When the reaction Y(MeCp)3 → C18H20Y* + H* (by C-H scission; Y(MeCp)3 = tris(methylcyclopentadienyl)yttrium) at a full inhibitor layer of (dimethylamino)trimethylsilane (bound by SiMe3(NMe2) → SiC5H14N* + ½ H2; 2.0 per nm²), less one molecule per cell, on W(110) (clean surface) (1.48 nm² cell) is calculated with optB88-vdW//r²SCAN+rVV10 (remark: not checked against measurements), the ETS relative to the separated reactants is -1.12 eV, the ΔE‡ (from the adsorbed state) is 1.18 eV, the ETS(inhibited) − ETS(uninhibited), each at its best site is 1.85 eV and the ΔE_rxn (separated reactants → adsorbed products) is -2.27 eV.
We ran transition-state theory on r²SCAN+rVV10 on the reaction O-H* + HfCl4 → O-HfCl3* + HCl at a full inhibitor layer of CF3C2H4SH (bound by CF3C2H4SH + OH* → C3H4SF3* + H2O; 3.3 per nm²) on a-HfO2 with a surface OH coverage of 6.7 per nm² (1.19 nm² cell, gas at 10 Pa) (remark: not checked against measurements; one patch of a glass that a learned potential made; the separated products may be too high; with estimated vibrations) and found that its Arrhenius desorption energy E_des of the gaseous product, T = 250 °C is 0.30 eV, its log10 A (s⁻¹) for desorption of the gaseous product at 250 °C is 14.2 and its log10 of the desorption rate constant of the gaseous product in s⁻¹ at 250 °C is 11.3.
When Co(CO)3(NO) adsorbed on a full inhibitor layer of (dimethylamino)trimethylsilane (bound by SiMe3(NMe2) → SiC5H14N* + ½ H2; 1.9 per nm²), less one molecule per cell, on Ru(0001) (clean surface) (1.57 nm² cell) is calculated with optB88-vdW//r²SCAN+rVV10 (remark: not checked against measurements), the molecular adsorption energy (negative if bound) is -3.39 eV.
When dicarbonyl(cyclopentadienyl)cobalt adsorbed on a full inhibitor layer of (dimethylamino)trimethylsilane (bound by SiMe3(NMe2) + H* → SiC3H9* + C2H7N; 2.8 per nm²), less one molecule per cell, on amorphous SiO2 with 4.1 OH per nm² (1.45 nm² cell) is calculated with transition-state theory on rev-vdW-DF2//r²SCAN+rVV10 (remark: not checked against measurements; one patch of a glass that a learned potential made; the slab has a lower form; with estimated vibrations), the Ea(molecular desorption, 250 °C) in the Arrhenius rate law is 0.47 eV, the log10(k_des/s⁻¹) for molecular desorption at 150 °C is 11.5 and the log10(k_des/s⁻¹) for molecular desorption at 250 °C is 12.6.